amorphous InGaZnO4 of low density (5.53 g/cm³), O atom (neighbours Ga at 1.81 Å (which has 4 O), Zn at 2.11 Å (4 O), In at 2.24 Å (4 O), In at 2.49 Å (5 O); 2.14 Å from the defect) at an O vacancy (charge +2; the missing O was bonded to 2 In and 1 Ga; nearest metals In at 2.2 Å, Ga at 2.3 Å, In at 2.4 Å, In at 3.3 Å and Ga at 3.6 Å) by LAK on r2SCAN geometries (remark: such values missed their lab check; a learned potential made the glass) -> ¹⁷O C_Q 3.32 MHz, quadrupole asymmetry parameter η 0.41